pristine (001) facet of m-ZrO2, surface Zr atom (bonded to 6 O; 0.9 Å below the adsorbate-free surface's top heavy atom) beside reacted SiMe3Cl (split into C3H9Si (on O) and Cl (on Zr)), coverage = 0.93/nm2 by r2SCAN ΔSCF on r2SCAN+rVV10 geometries (remark: its lab check passed, but had no case like this; the surface is metastable, as it has a lower form; its calibration, in a metal, may not carry over; other products may be lower; less sure for a transition metal in a compound) -> BE(Zr 3d5/2) relative to E_vac of the surface prior to adsorption (single-line experimental calibration) 187.24 eV
hydroxylated α-Al2O3 (0001) facet with bridge-bonded OH at a surface concentration of 15.3/nm², Zr atom (in Cl2Zr; bonded to 2 Cl, and to 3 O of the surface) of the adsorbed product of the step O-H* + O-ZrCl3* → (O)2ZrCl2* + HCl (earlier: ZrCl4 binds at O-H and loses Cl as HCl), coverage = 0.73/nm2 by HSE06 ΔSCF on r2SCAN+rVV10 geometries (remark: its lab check passed, but had no case like this; its calibration, in a metal, may not carry over; the product may have lower forms; less sure for a transition metal in a compound) -> BE(Zr 3d5/2) relative to E_vac of the surface prior to adsorption (single-line experimental calibration) 185.95 eV